Computed values

V2NbTa2C5 in Immm, -1.2% uniaxial strain along [010] by DFT-PBE => length of lattice vector a 3.100 angstrom, b 4.330 angstrom, cell length c 15.47 angstrom, D_calc 9.860 g/cm³, average nearest-neighbor distance 2.163 angstrom, shortest V nearest-neighbour distance 2.157 angstrom
Hf2NbTiO8 in P-42m by MACE-MPA-0 (machine-learned potential) => cell volume per atom 10.8 Å^3/atom
HfZrW3Ti3Si8 in Pmm2 by DFT-PBE => cell volume per atom 15.7 Å^3/atom
ordered AlTe0.5Se0.5 in R3m by DFT (LDA) => cell volume per atom 27.0 Å^3/atom
K2TaNbO6 in R3m, -2.25% biaxial strain in the (0001) plane, other dimensions held by DFT (LDA) (remark: doubtful) => orientationally averaged effective hole mass (harmonic average) 1.352 m₀
Eu2Pd7P4 in Pmn21 by PBE+U => cell volume per atom 17.4 Å^3/atom
HfSnS4 in P-3m1, +2.4% biaxial strain in the (0001) plane by PBE+D3(BJ) => εs 23.5
NbSeTe in P-6m2 by DFT (r2SCAN) => N(E) within ~0.2 eV of EF 1.024 states/eV per atom
BST50 in Fm-3m, +1.5% biaxial strain in the (110) plane by rigid-ion Morse (force field) => cell volume per atom 12.7 Å^3/atom
ordered AlSe0.5S0.5 in P-6m2, +4.5% biaxial strain in the (0001) plane, other dimensions held by DFT (LDA) (remark: doubtful) => electron effective mass 0.66 m₀
Pt7PdGeSi7 in Pm by DFT-PBEsol => N(E) within ~0.4 eV of EF 0.250 states/eV per atom
HfZr2TiO8 in Pmm2, at 10 GPa by DFT (LDA) => longest Zr bond length in the first coordination shell 2.342 angstrom, volume change -4.359 %
Zr2Ti2NbN5 in C2/m, -1% biaxial strain in the (001) plane by DFT (r2SCAN) => cell volume per atom 10.7 Å^3/atom
ordered Sn0.5Si0.5O2 in P21, +1% biaxial strain in the (010) plane by DFT-PBE (remark: doubtful) => orientationally averaged effective hole mass (harmonic average) 4.404 m₀
ordered Ga1.5Al0.5O3 in Cm, at 10 GPa by DFT-PBE => cell volume per atom 10.0 Å^3/atom
zinc-blende indium phosphide by DFT-PBE => calculated lowest direct band-gap energy E_dir 0.443 eV [observed: band gap 1.34 eV (298 K)]
Sn3S5Se in P3m1 by DFT (LDA) => orientationally averaged effective hole mass (harmonic average) 0.537 m₀
Ca3AsPO8 in R3m by LAK => calculated lowest direct band-gap energy E_dir 5.424 eV
monoclinic Cr3Se4 in C2/m, +1.6% uniaxial strain along [010] by DFT-PBE => cell volume per atom 20.1 Å^3/atom
InAuSb2 in P3m1 by MACE-MPA-0 (machine-learned potential) => compression modulus 45 GPa
ordered In0.75Al0.25N in Pm, +3% biaxial strain in the (001) plane by DFT (r2SCAN) => calculated energy gap 0.54 eV
FeCoPt in I4mm by MACE-MPA-0 (machine-learned potential) => wavenumber of the lowest-lying optical phonon at the Brillouin zone centre (negative if imaginary) 114.8 cm⁻¹
Ni in Fm-3m by DFT-PBEsol (remark: doubtful) => D_calc 9.358 g/cm³ [observed: density 8.91 g/cm³ (fcc, 298 K)]
K2PbF4 in I4/mmm by DFT-PBEsol => formation enthalpy -2.48 eV atom⁻¹